Calculated properties

Crystal	System	Functional	Remark	Mean on-site electrostatic potential of the top layer with respect to that of the bottom layer [mV]
a parallel bilayer of MoGe2N4 in AbBcBbA BcCaCcB stacking	sites lettered from the bottom, anions in capitals	rev-vdW-DF2 with spin-orbit coupling	not checked against measurements	105.7
parallel bilayer of boron phosphide in Ab Bc stacking	site order: bottom to top, uppercase = anion	HSE06 on r2SCAN+rVV10 geometries	not checked against measurements	148.6